Computed values

Task: estimate the GGA-PBEsol result for BaAgSF (P4/nmm).
Answer: Debye temperature ΘD from the average sound velocity 264.8 K

Task: estimate the GGA-PBEsol result for BeZnS₂ (P6₃mc, no. 186).
Answer: Debye temperature ΘD from the average sound velocity 468.0 K

Task: estimate the GGA-PBE result for beta1-PdZn.
Answer: Debye temperature ΘD from the average sound velocity 305.7 K

Task: estimate the GGA-PBEsol result for HfNbB2 (R-3m).
Answer: Debye temperature ΘD from the average sound velocity 513.7 K

Task: estimate the GGA-PBEsol result for m-LaNbO₄ (under an applied pressure of 8 GPa).
Answer: Debye temperature ΘD from the average sound velocity 460.5 K

Experimentally, ZnS (cubic, F-43m) at ambient pressure has a Debye temperature of 330 K.
Q: What does GGA-PBEsol give for wurtzite ZnS (P6₃mc, no. 186) (under an applied pressure of 7.5 GPa)?
A: The Debye temperature ΘD from the average sound velocity is 340.7 K.

Task: estimate the GGA-PBEsol result for Ge₃Si (P4̄m2, no. 115).
Answer: Debye temperature ΘD from the average sound velocity 398.0 K

Experiment gives Re (P63/mmc) a Debye temperature of 429 K (0 K).
Q: What does GGA-PBEsol give for hcp Re?
A: The Debye temperature ΘD from the average sound velocity is 401.4 K.

Q: What does GGA-PBEsol give for TaTiRu₂ (P4/mmm, no. 123)?
A: The Debye temperature ΘD from the average sound velocity is 366.0 K.

Task: estimate the GGA-PBEsol result for KSnP (P6₃mc, no. 186).
Answer: Debye temperature ΘD from the average sound velocity 253.1 K

Q: What does GGA-PBEsol give for CdMgTe₂ (R3m, no. 160)?
A: The Debye temperature ΘD from the average sound velocity is 168.7 K.

Task: estimate the GGA-PBEsol result for PbHg₂ (P6/mmm, no. 191).
Answer: Debye temperature ΘD from the average sound velocity 79.01 K